MnBiO2S [P4mm] / AM05 / magnetic moment per atom 0.8 Bohr magnetons per atom